First-principles data

When a surface N atom (bonded to 2 Si, and to W of the adsorbate; 0.3 Å below the adsorbate-free surface's top heavy atom; one of 2 alike) beside the adsorbed product of the step WF5* → WF4* + F* (earlier: WF6 dissociates at its bond to F) on bare β-Si3N4(0001) (coverage 0.67 per nm²) is calculated with r²SCAN on r²SCAN+rVV10 geometries (remark: the surface is metastable, as it has a lower form; the product may have lower forms; less sure, as electrons probably drifted into a level that the hole pulls down), the Bader charge of N (with the core hole, counting its charge) is -1.53 e. We ran r²SCAN on r²SCAN+rVV10 geometries on an N atom (bonded to N, and to N of the surface) of intact adsorbed N2O on AlN(101̄0) (clean surface) (coverage 1.08 per nm²) and found that its Bader charge of N (ground state) is -0.20 e, its Bader charge of N (with the core hole, counting its charge) is -0.45 e and its adsorbate's gain of Bader electrons with the core hole (which overstates the charge transfer) is 0.52. When an N atom (bonded to 2 H and N, and to Ga of the surface; donating an H bond to N; one of 2 alike) of intact adsorbed N2H4 on GaN(101̄0) (clean surface) (coverage 1.01 per nm²) is calculated with r²SCAN on r²SCAN+rVV10 geometries, the Bader charge of N (ground state) is -0.90 e, the Bader charge of N (with the core hole, counting its charge) is -0.97 e and the adsorbate's gain of Bader electrons with the core hole (which overstates the charge transfer) is 0.34. When an N atom (in C12H30N4W; bonded to 2 C and W) of reacted W(NtBu)2(NMe2)2 (split into C10H24N3W (on N and Ta) and C2H6N (on Ta)) on adsorbate-free cubic-phase TaN(100) with structural distortion (coverage 0.65 per nm²) is calculated with r²SCAN on r²SCAN+rVV10 geometries (remark: the thin slab distorts; the surface is metastable, as it has a lower form; other products may be lower), the Bader charge of N (ground state) is -1.23 e.